Computed values

Crystal	Space group	System	Method	Remark	Result
Hg3SeTe2	P3m1	(11-20) surface plane, 9.0 Å slab	DFT-PBEsol	-	electron affinity (EA) 4.42 eV
zinc-blende BP	F-43m	(110) surface, 16.0 Å film	PBEsol+D3	-	electron affinity (EA) 5.21 eV
Pt3PdSi4	Pmc21	-	DFT-PBEsol	-	length of lattice vector a 3.572 Å; cell parameter along the b axis 11.91 Å; c 5.571 Å
rock salt CaO	Fm-3m	(001) surface plane, 11.9 Å slab	PBE+D3(BJ)	-	valence band maximum below the vacuum level 3.63 eV
InGa2P3	Imm2	(010) surface plane, 11.8 Å slab	WC	-	valence band maximum below the vacuum level 5.29 eV
Mg3Ru2	P4132	(001) surface plane, 7.0 Å slab	DFT-PBE	-	theoretical electronic band gap 0.00 eV
ZrSiC2	P63mc	-	DFT-PBE	without LO-TO splitting	top zone-centre optical mode 808 cm⁻¹
CuAu-ordered GaAlAs2	P-4m2	-	DFT-PBE	-	theoretical electronic band gap 0.85 eV
CoNiSi4	R-3m	Ru-for-Co substitution, 1 of 4 replaced	DFT-PBEsol	-	length of lattice vector a 3.803 Å; c 18.65 Å; doped-site bond distance d_avg, averaged over the 8 nearest neighbours 2.384 Å; relative change in volume per atom 2.546 %
TaNb2CN2	Immm	(010) surface plane, 8.8 Å slab	r²SCAN+rVV10	-	work function φ 3.24 eV
baddeleyite-type NbNO	P21/c	(010) surface plane, 10.0 Å slab	HSE06@PBE	-	valence band maximum below the vacuum level 3.84 eV
ordered Na2Zn0.5Cd0.5S2	I222	(001) surface plane, 10.9 Å slab	DFT-r2SCAN	-	average nearest-neighbor distance 2.556 Å; film thickness t from the outermost nuclear positions 8.339 Å; minimum nearest-neighbour distance 2.384 Å